First-principles data

Within HSE06-D3(BJ)//r2SCAN+rVV10 with a ωB97M-V cluster correction, the reaction O-SiHCl2* + H2 → O-SiH2Cl* + HCl (co-reactant's ligand exchange; following O-H* + SiHCl3 → O-SiHCl2* + HCl; the grafted Si is bonded to one O of the surface) on (101) face of α-cristobalite (SiO2) bearing 4.9 single silanols (≡Si–OH) per square nanometre (simulation cell of area 1.63 nm²) (remark: not checked against measurements) is found to have an adsorption energy before reaction (negative if bound) of -0.07 eV, a reaction energy (from the separated reactants to the separated products) of 1.00 eV, a reaction energy (from the separated reactants to the adsorbed products, before desorption) of 0.81 eV and a desorption energy of the gaseous product of 0.19 eV. Within r2SCAN+rVV10, the reaction GeH4(g) + H* → GeH3* + H2(g) (exchange with a surface group; the molecule's Ge atom gives one of its own H atoms to the leaving group, and takes the surface's) at a surface Ge atom on H-terminated Ge(111) (surface supercell of 1.25 nm²) (remark: not checked against measurements) is found to have an adsorption energy before reaction (negative if bound) of -0.12 eV, a reaction energy (from the separated reactants to the separated products) of -0.43 eV, a reaction energy (from the separated reactants to the adsorbed products, before desorption) of -0.45 eV and a desorption energy of the gaseous product of 0.02 eV. The reaction N-SiH3* + N2H4 → N-SiH2(NHNH2)* + H2 (co-reactant's ligand exchange; following N-H* + SiH3(NiPr2) → N-SiH3* + HNiPr2; the grafted Si is bonded to one NH of the surface) on (0001) surface of β-Si3N4 covered with NH2 (6.0 nm⁻²) and NH (6.0 nm⁻²) (simulation cell of area 1.50 nm²) was studied in HSE06-D3(BJ)//r2SCAN+rVV10 with a CCSD(T) cluster correction (remark: not checked against measurements), where its adsorption energy before reaction (negative if bound) equals -0.42 eV, its reaction energy (from the separated reactants to the separated products) equals -0.40 eV, its reaction energy (from the separated reactants to the adsorbed products, before desorption) equals -0.47 eV and its desorption energy of the gaseous product equals 0.07 eV. The etch step COF2(g) → COF (on 2 Si) + F (on 1 Si) (COF2 breaking its C-F bond) on bare Si(100)-p(2×2) buckled-dimer surface (cell area 1.18 nm²) was studied in rev-vdW-DF2//r2SCAN+rVV10 (remark: not checked against measurements; the adsorbed state is a chemically bound adduct; the path starts from an adduct), where its adsorption energy before reaction (negative if bound) equals -1.44 eV. The reaction O-H* + SiHMe(OEt)2 → O-SiHMe(OEt)* + EtOH (first ligand exchange) on hydroxylated α-Al2O3(0001) slab carrying 15.3 bridging OH groups per square nanometre (simulation cell of area 1.37 nm²) was studied in rev-vdW-DF2//r2SCAN+rVV10 (remark: not checked against measurements), where its adsorption energy before reaction (negative if bound) equals -0.85 eV, its reaction energy (from the separated reactants to the separated products) equals -0.18 eV, its reaction energy (from the separated reactants to the separated products, at the best site found) equals -0.42 eV, its reaction energy (from the separated reactants to the adsorbed products, before desorption) equals -0.94 eV and its desorption energy of the gaseous product equals 0.76 eV.